| Compound | Case | Method | Remark | Result |
|---|---|---|---|---|
| O/W(110) with 14.2 O per nm² added to the bare surface | one impact of a neutral 15 eV Ar atom, incident along the normal, aimed at a point 0.1 Å from the middle of the widest gap between the top atoms, on a line that passes 1.47 Å from O 1.2 Å above the top and 1.59 Å from O 1.2 Å above the top, slab at 0 K, depths below the host's highest atom, negative above it | r²SCAN molecular dynamics | one trajectory, not a mean | projectile nearest-neighbour distance after 64.3 fs 2.21 Å; projectile nearest-neighbour distance after 77 fs 2.64 Å; projectile nearest-neighbour distance after 88.8 fs 3.12 Å; projectile nearest-neighbour distance after 100.6 fs 3.43 Å; projectile nearest-neighbour distance after 112.3 fs 3.76 Å |
| amorphous SiO2 with 1.4 free OH per nm² | one impact of a neutral 5 eV Cl atom, incident along the normal, aimed at a point 0.1 Å from the highest Si atom, on a line that passes 1.28 Å from O at the top and 1.96 Å from H 0.1 Å above the top, slab at 0 K, depths below the host's highest atom, negative above it | r²SCAN molecular dynamics | one trajectory, not a mean; a learned potential made the glass | projectile nearest-neighbour distance after 1.3 fs 3.34 Å; projectile nearest-neighbour distance after 13.3 fs 2.76 Å; projectile nearest-neighbour distance after 25.3 fs 2.21 Å; projectile nearest-neighbour distance after 38.8 fs 1.95 Å; projectile nearest-neighbour distance after 50.8 fs 1.91 Å; projectile nearest-neighbour distance after 77.8 fs 2.28 Å |
| clean (100) surface of MgO | one impact of a neutral 15 eV Ar atom, incident along the normal, aimed at a point 0.1 Å from the middle of the widest gap between the top atoms, on a line that passes 1.40 Å from O at the top and 1.45 Å from Mg at the top, slab at 0 K, depths below the host's highest atom, negative above it | r²SCAN molecular dynamics | one trajectory, not a mean | projectile nearest-neighbour distance after 1.3 fs 4.04 Å; projectile nearest-neighbour distance after 8.9 fs 3.44 Å; projectile nearest-neighbour distance after 16.6 fs 2.86 Å; projectile nearest-neighbour distance after 24.4 fs 2.34 Å; projectile nearest-neighbour distance after 33.3 fs 1.96 Å; projectile nearest-neighbour distance after 35.6 fs 1.92 Å |
| monolayer of WS2 | one impact of a neutral 5 eV Cl atom, incident along the normal, on a line that passes 0.49 Å from S at the top and 1.42 Å from W 1.6 Å below the top, slab at 0 K, depths below the host's highest atom, negative above it | r²SCAN molecular dynamics | one trajectory, not a mean | projectile nearest-neighbour distance after 1.3 fs 3.71 Å; projectile nearest-neighbour distance after 13 fs 3.09 Å; projectile nearest-neighbour distance after 24.4 fs 2.47 Å; projectile nearest-neighbour distance after 36.1 fs 1.89 Å; projectile nearest-neighbour distance after 44.6 fs 1.72 Å; projectile nearest-neighbour distance after 70.2 fs 2.21 Å |
| (2×1)-reconstructed silicon (100) surface with one fluorine atom bonded to each dimer atom | one impact of a neutral 50 eV Ar atom, impact at θ_i = 75°, aimed 0.63 Å off F lying 1.5 Å above the top and 1.83 Å off F lying 1.5 Å above the top, slab held at 0 K, depths counted downward from the highest host atom, negative above it | r²SCAN molecular dynamics | one trajectory, not a mean | projectile nearest-neighbour distance after 0.8 fs 3.28 Å; projectile nearest-neighbour distance after 5 fs 3.04 Å; projectile nearest-neighbour distance after 9.2 fs 2.92 Å; projectile nearest-neighbour distance after 13.4 fs 2.95 Å; projectile nearest-neighbour distance after 17.6 fs 3.12 Å; projectile nearest-neighbour distance after 21.7 fs 3.27 Å |